We ran r²SCAN on the (100) surface of Ti-Nb-Ga compound Ti4NbGa3 in I4/mmm, No. 139 (4.4 Å slab) and found that its average nearest-neighbor distance is 2.605 Å, its z_max − z_min of the slab's atomic positions is 2.936 Å and its minimum interatomic distance is 2.589 Å.